Simulation summary

Formula	Case	Method	Remark	Log10 of an upper bound on the high-pressure rate constant in s⁻¹ (200 °C)	Log10 of an upper bound on the high-pressure rate constant in s⁻¹ (300 °C)	Log10 of an upper bound on the high-pressure rate constant in s⁻¹ (400 °C)
gas-phase reaction GaMe2(Me-amd) → GaMe2 + Me-amd	Me-amd: N,N'-dimethylacetamidinato	a collision-limit estimate on CCSD(T)//PBE0-D3(BJ)	not checked against measurements; the program warned about an electronic state	-25.8	-17.8	-12.2
gas-phase reaction [IrCl(CO)2]2 → 2 IrCl(CO)2	-	a collision-limit estimate on ωB97M(2)//PBE0-D3(BJ)	not checked against measurements	-9.3	-4.2	-0.7